When the AlCu(310) surface (C2/m) (outer planes as cut: Al/Cu/Al/Cu at depths of 0.0/0.3/0.7/0.9 Å, axes: 12.1 × 4.1 × 6.9 Å) is calculated with r2SCAN+rVV10//rev-vdW-DF2 (remark: not checked against measurements), the workfunction is 4.63 eV. Experiment gives MoSi2 (I4/mmm) a work function of 4.73 eV. When the (001) surface of MoSi2 (I4/mmm) (outer planes as cut: Si/Si/Mo/Si at depths of 0.0/1.3/2.6/3.9 Å, axes: 3.2 × 3.2 × 7.9 Å) is calculated with r2SCAN+rVV10//rev-vdW-DF2 (remark: not checked against measurements), the workfunction is 5.35 eV. We ran rev-vdW-DF2 on the Rh<sub>2</sub>Si(100) surface (Pnma) (outer planes as cut: Rh/Rh/Si/Si at depths of 0.0/0.7/1.1/1.4 Å, axes: 5.5 × 3.9 × 7.4 Å) (remark: not checked against measurements) and found that its workfunction is 4.74 eV. We ran DFT (PBEsol) on the (3 2 -1) face of Ta (Im-3m) (stepped surface with (110) terraces, unreconstructed) (remark: not checked against measurements) and found that its workfunction is 4.23 eV. When clean Ru(10-10) is calculated with PBEsol on r2SCAN+rVV10 geometries, the workfunction is 4.86 eV. Measurements on VSi2 (P6222) find a work function of 3.2 eV (298 K). When the (10-10) surface of VSi2 (P6222) (outer planes as cut: V2/Si/Si2/V at depths of 0.0/0.7/1.3/2.0 Å) is calculated with RPBE//rev-vdW-DF2 (remark: not checked against measurements), the workfunction is 3.58 eV. We ran rev-vdW-DF2 on the (011) surface of TiSi (Pnma) (outer planes as cut: Ti2/Si2/Si2/Ti2 at depths of 0.0/0.8/1.4/2.2 Å, axes: 6.5 × 3.6 × 5.0 Å) (remark: not checked against measurements) and found that its workfunction is 3.76 eV. Experiment gives NbSi2 (P6222) a work function of 4.2 eV. When the NbSi<sub>2</sub>(11-21) surface (P6<sub>4</sub>22) (outer planes as cut: NbSi2/Si/NbSi/Si at depths of 0.0/0.3/0.4/1.8 Å) is calculated with rev-vdW-DF2 (remark: not checked against measurements), the workfunction is 4.48 eV.